DFT results

compound  space group  case  functional  remark  result
Y3Pd2  P4/mbm  (100) surface, 7.7 Å film  r²SCAN  -  average distance from each atom to its closest neighbor 2.807 angstrom; film thickness (nucleus to nucleus) 6.277 angstrom; separation of the closest pair of atoms 2.759 angstrom
La2Pd2SiAs(11-20) surface  P-6m2, hexagonal  10.7 Å thick film  HSE  -  work function Φ 3.76 eV
Mg2Rh3Ge2  R-3m  (10-11) surface, 10.9 Å film  OFR2  -  density of states within about 0.2 eV of the Fermi energy 0.524 states/eV per atom
Ba2GeO2Te2  P21/m, monoclinic  -  HSE12s  -  theoretical minimum direct band gap 1.481 eV
wolframite NiWO4(0 1 0) surface  -  11.2 Å thick film  GGA-PBEsol  not the ground state  surface formation energy 1.14 J/m^2
FrTl2Cl3  I4/mmm, tetragonal  -  HSE  -  a-axis length 4.820 angstrom; unit cell dimension c 20.14 angstrom; ρ_calc 5.239 g cm⁻³; average distance from each atom to its closest neighbor 3.175 angstrom; separation of the closest pair of atoms 3.059 angstrom
NbCoNiAl  F-43m  -  TM  -  net magnetization 0.34 μB per atom
InGa2N2As  P3m1, trigonal  Pb_In center (site 2 of 2), 1 in every 8 substituted  GGA-PBEsol  -  a-axis length 3.565 angstrom; unit cell dimension c 17.82 angstrom; average bond length at the dopant site (4 nearest neighbors) 2.262 angstrom; per-atom volume change ΔV/V_0 0.989 %
Mg6RhIn2  P31m, trigonal  -  optB88-vdW  doubtful  density of states within about 0.4 eV of the Fermi energy 0.365 states/eV per atom
Ca4YIn5(1 1 0) surface  P4/mmm, tetragonal  8.0 Å thick film  GGA-PBEsol  -  surface formation energy 0.80 J/m^2
Ti4IrCo(1 1 0) surface  P4/mmm, tetragonal  8.5 Å thick film  r²SCAN  -  average distance from each atom to its closest neighbor 2.528 angstrom; film thickness (nucleus to nucleus) 6.541 angstrom; separation of the closest pair of atoms 2.471 angstrom
Sc5Ag4Zn  P4/mmm, tetragonal  -  PET-OMAD-S (machine-learned potential)  -  mean atomic volume 19.0 Å3/atom